First-principles data

In3SeF7, Cl substituting for F (site 1 of 3) in a sheet, 1 in 21 by DFT-PBEsol (remark: doubtful) → valence band maximum below the vacuum level 7.57 eV
TaWV2C4 (P2/m, #10), Cr substitutional on W, 1-in-4 replacement by DFT-PBEsol → DOS near E_F (about ±0.4 eV) 0.501 states/eV per atom, spin polarization around the Fermi energy 3.45 %, maximum local spin moment 1.048 μ_B